Computed values

At the r²SCAN level, GaSbO$_3$ (space group Pcca, no. 54) shows an n-type DOS effective mass of 0.38 mₑ, a CB effective density of states at 300 K of 6e+18 per cm³, a gap to the next-higher conduction band of 1.51 eV, a m$_h$ of 1.2 mₑ, a hole density-of-states effective mass of 1.3 mₑ and an effective DOS N$_v$ (T = 300 K) of 3.8e+19 per cm³. At the r2SCAN+rVV10 level, TlGeBrF$_2$ (space group P2$_1$/m, no. 11) shows an n-type DOS effective mass of 1.4 mₑ, a CB effective density of states at 300 K of 4.3e+19 per cm³, a gap to the next-higher conduction band of 0.31 eV, a m$_h$ of 0.87 mₑ, a hole density-of-states effective mass of 0.97 mₑ and an effective DOS N$_v$ (T = 300 K) of 2.4e+19 per cm³. At the r2SCAN+U+rVV10 level, KGe$_2$VCl$_8$ (space group P$\bar{1}$, no. 2) shows an n-type DOS effective mass of 4.9 mₑ, a CB effective density of states at 300 K of 2.7e+20 per cm³, an energy of the next same-spin conduction band above the lowest conduction band of 1.18 eV, an opposite-spin CB edge relative to the overall CB minimum of 1.20 eV, a m$_h$ of 2.7 mₑ and a hole density-of-states effective mass of 2.4 mₑ. According to r²SCAN, LiNbO$_3$ (lithium niobate) (space group P4mm, no. 99) has an n-type DOS effective mass of 1.6 mₑ, a CB effective density of states at 300 K of 4.9e+19 per cm³, a gap to the next-higher conduction band of 1.98 eV, a m$_h$ of 1.7 mₑ, a hole density-of-states effective mass of 8.1 mₑ and an effective DOS N$_v$ (T = 300 K) of 5.8e+20 per cm³. At the r²SCAN level, ZrNF (zirconium nitride fluoride) (space group R$\bar{3}$m, no. 166) shows an n-type DOS effective mass of 4.1 mₑ, a CB effective density of states at 300 K of 2.1e+20 per cm³, a gap to the next-higher conduction band of 1.43 eV, a m$_h$ of 1.3 mₑ, a hole density-of-states effective mass of 5.3 mₑ and an effective DOS N$_v$ (T = 300 K) of 3.1e+20 per cm³. At the r²SCAN level, antipolar orthorhombic zirconia shows an n-type DOS effective mass of 4.3 mₑ, a CB effective density of states at 300 K of 2.2e+20 per cm³, a gap to the next-higher conduction band of 0.00 eV, a m$_h$ of 2.9 mₑ, a hole density-of-states effective mass of 5.3 mₑ and an effective DOS N$_v$ (T = 300 K) of 3.1e+20 per cm³. At the r²SCAN level, rock-salt lithium chloride shows an n-type DOS effective mass of 0.48 mₑ, a CB effective density of states at 300 K of 8.3e+18 per cm³, a gap to the next-higher conduction band of 4.95 eV, a m$_h$ of 1.8 mₑ, a hole density-of-states effective mass of 11 mₑ and an effective DOS N$_v$ (T = 300 K) of 8.6e+20 per cm³. According to r2SCAN+U, Mg$_2$MnVO$_6$ (space group P1, no. 1) has an n-type DOS effective mass of 5.7 mₑ, a CB effective density of states at 300 K of 3.4e+20 per cm³, an energy of the next same-spin conduction band above the lowest conduction band of 0.50 eV, an opposite-spin CB edge relative to the overall CB minimum of 0.62 eV, a m$_h$ of 2.0 mₑ and a hole density-of-states effective mass of 1.4 mₑ. According to r²SCAN, Li$_2$Ba$_2$UN$_4$ (space group C2/m, no. 12) has an n-type DOS effective mass of 4.4 mₑ, a CB effective density of states at 300 K of 2.3e+20 per cm³, a gap to the next-higher conduction band of 0.01 eV, a m$_h$ of 1.4 mₑ, a hole density-of-states effective mass of 1.9 mₑ and an effective DOS N$_v$ (T = 300 K) of 6.8e+19 per cm³. According to r2SCAN+U, CaFeGaO$_4$ (space group Cmcm, no. 63) has an n-type DOS effective mass of 7.9 mₑ, a CB effective density of states at 300 K of 5.5e+20 per cm³, an energy of the next same-spin conduction band above the lowest conduction band of 0.00 eV, a m$_h$ of 3.1 mₑ, a hole density-of-states effective mass of 5.5 mₑ and an effective DOS N$_v$ (T = 300 K) of 3.2e+20 per cm³. At the r²SCAN level, ordered Cs$_{0.5}$Na$_{0.5}$VO$_3$ (space group C2/c, no. 15) shows an n-type DOS effective mass of 5.6 mₑ, a CB effective density of states at 300 K of 3.3e+20 per cm³, a gap to the next-higher conduction band of 0.01 eV, a m$_h$ of 14 mₑ, a hole density-of-states effective mass of 13 mₑ and an effective DOS N$_v$ (T = 300 K) of 1.2e+21 per cm³. At the r2SCAN+rVV10 level, TlInAl$_2$Cl$_8$ (space group R$\bar{3}$, no. 148) shows an n-type DOS effective mass of 2.0 mₑ, a CB effective density of states at 300 K of 6.9e+19 per cm³, a gap to the next-higher conduction band of 0.23 eV, a m$_h$ of 4.2 mₑ, a hole density-of-states effective mass of 5.2 mₑ and an effective DOS N$_v$ (T = 300 K) of 3e+20 per cm³.